{"compound": "Mg6S4TeSe", "space_group": "P1", "method": "LDA", "remark": "doubtful: it includes the strain energy of another functional's geometry", "excess enthalpy over a mechanical mixture of Cm Mg3S2Se and Cm Mg3S2Te [meV per atom]": -0.192}